Simulation summary

Task: estimate the rVV10 result for TiCr2S6 (C2/m).
Answer: DOS within ~0.2 eV of E_F 0.473 states/eV per atom, spin polarization near E_F 67.17 % and maximum spin magnetic moment on a single atom 2.267 Bohr magnetons

Q: What does PBEsol give for Ru2AgCu4 (R3m)?
A: The DOS within ~0.2 eV of E_F is 0.849 states/eV per atom.

Q: What does PBEsol give for AuOF (C2/m)?
A: The E_form is -0.19 eV per atom.

Q: What does HSE06 give for TaMo15 (Pm-3m)?
A: The lowest optical phonon frequency at Γ (imaginary shown as negative) is 137.1 cm-1.